Within DFT (PBEsol), a neutral Si vacancy in MoGeSi (P4/nmm) (24-atom cell, from the pure elements) is found to have a defect formation energy of 2.80 eV. Within DFT (r2SCAN), a neutral Se-on-V antisite (site 1 of 3) in V5Se8 (C2/m) (26-atom cell, Se-rich) (remark: doubtful) is found to have a defect formation energy of 1.45 eV.